DFT results

With r²SCAN+rVV10, we obtain for Ni$_4$Sb$_3$Te$_5$ in R3 a shear modulus of 50 GPa and a Young's modulus of 127 GPa. With GGA-PBEsol, we obtain for zinc-blende InP in F-43m a calculated band gap of 0.57 eV. Experiment gives it a band gap of 1.35 eV (cubic (-43m)). With r²SCAN, we obtain for La2NiGaSi2 in Pmm2 an energy of formation of -0.81 eV/atom. Calculations on Pd$_{16}$MgSi$_{15}$ in Cm with r²SCAN yield a volume of 14.9 Å³/atom. Calculations on RbB3O5 in P212121 with r²SCAN yield a density of 2.86 g/cm³, an energy above competing phases of 1 meV/atom and a cohesive energy of 6.30 eV/atom. With HSE06+D3, we obtain for wurtzite-stannite CdCu$_2$GeS$_4$ a net moment of 0.00 μB/atom. Calculations on Bi$_2$Tl$_5$Cs in Immm with r²SCAN yield a net moment of 0.00 μB/atom. Calculations on Ga$_5$Co$_6$Ge in Cmmm with r²SCAN yield a net moment of 0.00 μB/atom.